Calculated properties

According to GGA-PBE, Mg2SO [P4/mmm] (-0.5% (001) biaxial strain) has a theoretical band gap of 3.08 eV. At the GW (G₀W₀@PBE) level, B20 FeSi (uniaxial strain ε = -1% along [001]) (remark: doubtful: the k-points may have missed a band edge, or a crossing of bands) shows a theoretical band gap of 0.22 eV. Experiment gives unstrained FeSi (ε, B20, P213) a band gap of 0.06 eV.